At the r²SCAN+rVV10 level, a substrate-free Hf0.5Zr0.5O2 film with a thickness of 8 cation layers, cut parallel to the (101) plane of the polar Pca21 crystal (P ∥ c, alternating Hf/Zr planes, 1×2 cell, 3 adsorbed F⁻ (+ face) and 3 O → F (− face) per 74 Å²) (remark: not checked against measurements) shows an interlayer spacing between cation layers 7 and 8 (numbered from the positively polarized surface) of 1.690 angstrom.